With DD-r²SCAN, we obtain for Re on Al's site in α-Al2O3 (R-3c) (net spin 1 μB at charge -3 and 0 μB at charge -4) (remark: one charge is never the lowest (negative U); an unsure charge correction; such barriers missed their lab check, and real ones can be far lower) a classical activation energy for electron capture at charge -3, from the CC diagram of 0.16 eV and a Marcus-theory energy barrier to electron capture, initial charge -3 of 0.05 eV.

Calculations on the F–vacancy complex (F(O)–V(Mg)) in MgO (#225) (charge +1, spin 1, about Cs symmetry, nucleus: F with 5 Mg at 2.08 to 2.20 Å, part of the defect, 4.32 Å from the atom with the most spin) with r²SCAN on HSE06 geometries (remark: HSE06, which gave the structure, may spread the hole too far) yield a net unpaired spin inside the atomic Voronoi polyhedron of -0.001 electrons.

Calculations on interstitial N in baddeleyite (ZrO2) (μ_tot(q = -2) = 1 μB, μ_tot(q = -3) = 0 μB) with DD-r²SCAN (remark: one charge is never the lowest (negative U)) yield an E(3-/2-) - E_VBM of 3.36 eV and an E_CBM - E(3-/2-) of 2.65 eV.

Calculations on a surface Hf atom (bonded to 7 O; 1.2 Å below the adsorbate-free surface's top heavy atom) beside reacted F2 (split into 2 × F (on Hf)) on bare monoclinic HfO2(001) (coverage 0.95 per nm²) with HSE06 ΔSCF on r²SCAN+rVV10 geometries (remark: its lab check passed, but had no case like this; the surface is metastable, as it has a lower form; other products may be lower; less sure for a transition metal in a compound) yield a ΔBE(Hf 4f7/2) vs. the substrate peak of -0.12 eV.

With LAK on r²SCAN geometries, we obtain for an O atom (bonded to 1 Ga and 3 Zn; to 1 Ga and 2 Zn without the defect; 2.63 Å from the defect) at interstitial H (charge -1; as a hydroxyl; nearest metals Zn at 2.2 Å, Zn at 2.3 Å, Ga at 2.4 Å, Ga at 2.5 Å and Zn at 2.6 Å) in amorphous Ga-Zn-O with Ga:Zn = 1:1 (remark: such values missed their lab check; a learned potential made the glass; metals trap two of the electrons; includes a lasting rearrangement of the glass) a ¹⁷O QCC (C_Q) of 2.45 MHz.

With GGA-PBEsol, we obtain for scandium and hydrogen co-doped monoclinic HfO2 (P21/c) with cation-site and anion-site dopant fractions of 6.25% and 3.12% respectively (zero stress, one Hf30Sc2O62H2 special quasirandom structure (SQS)) an ε_r^S (static, mean) of 17.8, a minimum principal static dielectric constant (clamped, constant strain) of 14.9, an intermediate principal static dielectric constant at constant strain of 18.5 and a maximum principal value of the clamped static dielectric tensor (constant strain) of 20.0.

Calculations on a substitutional Na dopant in Ge-I (charge state -3, off-site Na (interstitial–vacancy-like), free-carrier scattering neglected, defect concentration 1×10²⁰ cm⁻³) with r²SCAN + T-matrix and Boltzmann transport (remark: this method missed its lab check on dopants that give free carriers; rough, as an atom is too loosely held to be harmonic) yield a lattice thermal conductivity κ_L at 200 K of 31.5 W/m-K, a lattice thermal conductivity κ_L at 400 K of 20.0 W/m-K and a lattice thermal conductivity κ_L at 600 K of 15.0 W/m-K.

Calculations on Cl elimination from adsorbed SiCl4 to adsorbed SiCl3 on Si-terminated IrSi(011) (lattice axes b < a < c) carrying 19.1 Ir/nm² (in-plane cell area 1.57 nm²) with optB88-vdW//rev-vdW-DF2 (remark: the same calculation in rev-vdW-DF2 missed its lab check on clean surfaces' barriers; it binds differently on the clean surface) yield a difference in gas-referenced transition-state energy between the covered and clean surfaces (covered − clean) of -0.75 eV.

With TASK, we obtain for C_3≡C• near the diamond(111) interface with SiO2 (0.9 Å into the diamond from interface 2) (remark: one site in one model; one charge is only metastable; the same calculation in HSE06 failed its lab check on Si and SiC) a transition level above valence band of diamond (+1/0) of -0.55 eV.

With ωB97M-V//ωB97X-D3(BJ), we obtain for the pre-reaction complex of the gas-phase insertion TaI5 + SiHCl → Ta(SiHClI)I4 (spin-zero state) (remark: not checked against measurements) an enthalpy minus the summed enthalpies of the isolated reactants, all at 298 K of -114.9 kJ mol⁻¹.

Calculations on Cd-substituted wurtzite ZnO (8.33% cation-site substitution) ((0001)-oriented film at -2% biaxial strain, single Zn44Cd4O48 special quasirandom structure, monodomain) with DFT-LDA (remark: not checked against measurements) yield a stress-form piezoelectric constant (e33) of 1.13 C/m², a stress-form piezoelectric constant (e31) of -0.84 C/m², a stress-form piezoelectric constant (e15) of -0.63 C/m² and a piezoelectric stress constant e31,f of a clamped thin film of -1.40 C/m².

With r²SCAN, we obtain for the P–F complex (P(N)–F(i)) in wurtzite GaN (charge -1, Cs symmetry, local vibrational mode: the 8th highest of 9, in a phonon gap) (remark: the structure may be metastable in r2SCAN) a fractional contribution of the defect's fluorine atom to the kinetic energy of the mode of 0.61, a greater of the fractional contributions to the mode kinetic energy from the 2 Ga neighbours 1.95 Å away from the F of the defect of 0.06, a squared amplitude of the normalized mass-weighted eigenvector on a P atom 2.37 Å from the defect F of 0.06, a kinetic energy fraction of the mode localized on the smaller contributor of the 2 Ga neighbors at 1.95 Å from the defect F of 0.06, a modal KE fraction (N neighbour, 2.40 Å from defect F) of 0.05 and an angle between the c axis and the displacement of the defect F atom of 49 deg.

Calculations on orthorhombic Pca2_1 Hf0.5Zr0.5O2 with La and Gd on 6.25% and 6.25% of the cation sites and compensating V_O on 3.12% of the O sites (zero stress, single Hf14Zr14La2Gd2O62 SQS, single domain, axis 1 ∥ long axis, axis 3 ∥ P (fluorite reference)) with r²SCAN (remark: not checked against measurements) yield a C11 of 306 GPa, a C22 of 358 GPa, a C33 of 364 GPa, a C23 of 129 GPa, a C13 of 108 GPa and a C12 of 129 GPa.

Calculations on a surface Si atom (bonded to 3 N, and to C of the adsorbate; 0.2 Å below the adsorbate-free surface's top heavy atom) beside intact adsorbed HfCp(NMe2)3 on clean (0001) surface of β-Si3N4 (adsorption density 0.67 nm⁻²) with HSE06 ΔSCF on r²SCAN+rVV10 geometries (remark: its lab check passed, but had no case like this; the surface is metastable, as it has a lower form; partly dissociated, with a bond stretched by over 18%; at best metastable, as a reacted form is lower) yield an E_B(Si 2p3/2) (adsorbate-free surface E_vac = 0, calibrated to one experimental line) of 106.74 eV and a ΔBE(Si 2p3/2) vs. the substrate peak of -0.07 eV.

With r²SCAN+rVV10, we obtain for the reaction Si-CH3 + H2S → Si-SH + CH4 of one molecule with one Si-CH3 bond in hydrogenated amorphous silicon carbide (SiC:H) with 42% H (modelled as Si40C44H60) (at one 1.88 Å bond picked as typical, with the attacked Si bonded to 4 C, and the leaving C to 3 H and 1 Si at angles of 106°, 108° and 120° to the bond) (remark: barely checked against measurements; the glass is a bond-switching model; probably about 0.2 eV too low, to judge by coupled cluster on molecules) an E(TS) − E(free molecule) − E(empty glass) of 2.14 eV and an activation barrier ΔE‡ referenced to the molecule's most stable precursor state at the bond of 1.69 eV.

Calculations on Ni(111) with adsorbed CH3C(CH2)CH3 with rev-vdW-DF2 yield a ΔZPVE on adsorption of -0.03 eV, a net Bader charge of the adsorbate of -0.20 e, an adsorption-induced work function shift Δφ for a surface area of 0.85 nm² per adsorbate of -0.98 eV and a largest harmonic frequency of the adsorbed species of 2985 1/cm.

With r²SCAN+rVV10, we obtain for an orthorhombic (Pca2_1) Hf0.5Zr0.5O2(001) ferroelectric capacitor with Nb-terminated NbN(111) electrodes at zero bias (8 cation planes thick, ordered alloy, rock-salt NbN strained to fit the film, abrupt single-domain model, polarization counted from cubic fluorite, polarized from bottom to top, with one O moved from the film's outermost layer into the electrode at the top interface, one per 79 Å², neutral cell, planes counted from the interface that the polarization points away from) (remark: not checked against measurements; an electrode reconstructed) a cation–anion polar displacement along the film normal in cation plane 2 of 0.25 Å, a cation–anion polar displacement along the film normal in cation plane 3 of 0.27 Å, a cation–anion polar displacement along the film normal in cation plane 4 of 0.27 Å, a cation–anion polar displacement along the film normal in cation plane 5 of 0.27 Å, a cation–anion polar displacement along the film normal in cation plane 6 of 0.27 Å and a cation–anion polar displacement along the film normal in cation plane 7 of 0.26 Å.

Calculations on vacancy-assisted Ta migration in Ti2CN (#141) (ordered alloy, substitutional on the Ti site, paired with a Ti vacancy) with RPBE on r²SCAN geometries (remark: the same calculation in r2SCAN missed its lab check) yield an E_a for diffusion at constant c_v of 4.41 eV.

With r²SCAN+rVV10 on rev-vdW-DF2 geometries, we obtain for an ordered monolayer of the amine C4H11N (R-NH2 → RNH2*, R = butyl) on bare CoSi2(111), ending in a Si-Co-Si trilayer (Γ = 3.28 molecules nm⁻², 2/cell) (remark: not checked against measurements; not every molecule is bonded to the surface) a per-molecule reaction energy ΔE_r (from the uncoated surface and gaseous reactant, ΔE_r < 0 favorable) of -1.26 eV.

Calculations on a Ga atom (bonded to 6 O; 3.96 Å from the defect) at an O vacancy holding one H (charge +1; as H on metal; the missing O was bonded to 2 Ga and 1 Zn; nearest metals Ga at 1.7 Å, Zn at 2.2 Å, Ga at 2.9 Å, Ga at 3.0 Å and Zn at 3.3 Å) in amorphous oxide with a metal composition of In:Ga:Zn = 1:2:1 with HSE06 on r²SCAN geometries (remark: such values missed their lab check; a learned potential made the glass; includes a lasting rearrangement of the glass) yield a ⁷¹Ga quadrupolar coupling constant C_Q of 12.5 MHz.

With r²SCAN ΔSCF on r²SCAN+rVV10 geometries, we obtain for a Cl atom (bonded to W, and to Ir of the surface; Cl-W 2.40 Å, Cl-surface Ir 2.40 Å; one of 2 alike) of intact adsorbed WCl5 on bare Ir(111) (coverage 0.98 per nm²) (remark: its lab check passed, but had no case like this) a BE(Cl 2p3/2) relative to the Fermi edge with single-line experimental calibration of 198.47 eV.

Calculations on the removal of one surface atom as YF3(g) on fluorinated bixbyite Y2O3(111), with 3.1 bridging F per nm², after adsorbing 1.0 HF per nm² (1.94 nm² cell) with r²SCAN+rVV10 (remark: not checked against measurements; an upper bound) yield a minimum removal energy over the sites sampled, any ligands coming from the surface of 8.60 eV.

Calculations on interstitial C in rhombohedral YOF (#166) with G0W0@r²SCAN + r²SCAN relaxation energies (remark: a lower state may be missing; the host's gap may be too narrow; not converged with the cell's size; not checked against measurements) yield an E(2-/-) - E_VBM of 4.83 eV.

With HSE06 on r²SCAN geometries, we obtain for an O atom (bonded to 3 In and 1 Zn; 2.64 Å from the defect) at an O vacancy holding two H (charge 0; as two H on metals; the missing O was bonded to 2 In and 2 Zn; nearest metals Zn at 2.1 Å, In at 2.3 Å, In at 2.5 Å, In at 3.0 Å and Zn at 3.3 Å) in amorphous In-Zn-O with In:Zn = 2:1 (remark: such values missed their lab check; a learned potential made the glass; includes a lasting rearrangement of the glass) a ¹⁷O QCC (C_Q) of 3.72 MHz.

Calculations on gaseous Sc(vinyl)Cl2 (name: dichloro(vinyl)scandium) with binary-encounter-Bethe (BEB) theory on G0W0 levels//ωB97X-D3(BJ) (remark: not checked against measurements) yield an electron-impact total ionization cross section (TICS) at 100 eV of 15.0 Å², an electron-impact total ionization cross section (TICS) at 200 eV of 11.6 Å², an electron-impact total ionization cross section (TICS) at 500 eV of 6.73 Å² and an electron-impact total ionization cross section (TICS) at 1000 eV of 4.05 Å².

With RPBE//r²SCAN+rVV10, we obtain for the etch step (*Si)2(*SiCl)SiCl + Cl(g) → (*Si)(*SiCl)SiCl2 + *Si• (Cl• breaking the Si-Si back bond; biaxially strained by +2%) on (2×1) Si(100) with Cl on every dimer atom, one each (surface area of 1.23 nm² per cell) (remark: r2SCAN+rVV10 missed its lab check on barriers; a barrierless path may exist; semilocal DFT tends to lower or remove radicals' barriers; the saddle may be that of another motion; without the halogen atom's spin-orbit coupling) a transition-state energy relative to the separated reactants of 0.08 eV.

With rev-vdW-DF2, we obtain for a bilayer of GaSe-type GaInSe2 (Se-Ga-In-Se from the bottom) on ZrSe2 in AbC AccA stacking (stacking listed bottom to top, anions in uppercase, layers strained to a common in-plane lattice constant) (remark: not checked against measurements) a change in electrostatic potential from the bottom vacuum to the top vacuum of -192.5 mV, a rigid-layer shear (C) mode frequency of 14.3 1/cm and a layer-breathing mode (LBM) frequency for rigid layers of 28.5 1/cm.

Calculations on the etch step (*O)Si(CH3)3 + HF(g) + HF(g) → (*O)SiF(CH3)2 + CH4(g) + HF(g) (HF replacing CH3, with a second HF as the proton's relay) on TMS-capped α-cristobalite SiO2(101) (2.4 OTMS/nm², 2.4 OH/nm²) (surface area of 1.63 nm² per cell) with r²SCAN+rVV10 (remark: this method missed its lab check on barriers; a higher saddle may lie on the way) yield an activation energy from the adsorbed state of 1.92 eV, a transition-state energy relative to the separated reactants of 0.45 eV, a reverse barrier from the adsorbed products of 2.73 eV and an overall barrier including desorption (largest rise from any state to a later one) of 1.92 eV.

With RPBE//rev-vdW-DF2, we obtain for the reaction Al(C2H5)3Br* → Al(C2H5)3* + Br* on Al-terminated D023-ZrAl3(110) (remark: this method puts whole depositions too far uphill) an energy of reaction with all species adsorbed separately of -0.17 eV.

Calculations on the reactant complex of the gas-phase ligand exchange NiH(tmeda)Cl + BH3 → NiH2(tmeda) + BH2Cl (triplet; tmeda: tetramethylethylenediamine) with ωB97M-V//ωB97X-D3(BJ) (ωB97X-V for some structures) (remark: not checked against measurements; a ground state's spin is unsure) yield an enthalpy minus the summed enthalpies of the isolated reactants, all at 298 K of -184.7 kJ mol⁻¹.

With r²SCAN, we obtain for the N–Nb complex (N(S)–Nb(W)) in tungstenite (WS2) (#194) (2H phase, experimental lattice parameters, 0 charge state, Cs symmetry) an interatomic distance d_N–W from the defect N, averaged over 2 adjacent W atoms of 1.987 Å and a net spin magnetic moment of 0 μB.

Calculations on N-adsorbed Rh(100) (θ = 7.0 N/nm², initially adsorbate-free surface) (surface area of 1.15 nm² per cell) with r²SCAN+rVV10 (remark: its electronic state is in doubt; r2SCAN+rVV10's magnetism here may be an artefact) yield a pre-modification mean Bader charge of surface Rh that becomes bonded to 2 added N of -0.04 e, a mean net atomic charge (Bader) after modification, surface Rh with 2 added N neighbors of 0.37 e, an average backbond length to Rh before the modification for surface Rh bound to 2 of the added N (intact backbonds only) of 2.650 Å and an average length of the unbroken Rh–Rh back bonds after surface modification, for surface Rh atoms with 2 added N attached of 2.716 Å.